compound, case, functional, remark, (+/0) defect level below the bottom of the conduction band [eV], (+/0) defect level above the top of the valence band [eV]
O-site N dopant in low-density a-InGaZnO₄ (5.24 g/cc), "O site, d(O–Zn) = 2.02, 2.04 Å and d(O–In) = 2.22, 2.23 Å in the pristine structure", HISS, "a learned potential made the glass; not checked against measurements, and a related check on crystals missed; a single hole may be bound too weakly; one site in one model; includes a lasting rearrangement of the glass", 1.56, 1.97